Simulation summary

Q: What does r²SCAN give for orthorhombic Co<sub>2</sub>Ir (Cmcm)?
A: The formation energy is 0.0 eV/atom.

Q: What does r²SCAN+rVV10 give for Rb4Sc3UTe8 (R-3m)?
A: The formation energy is -1.4 eV/atom.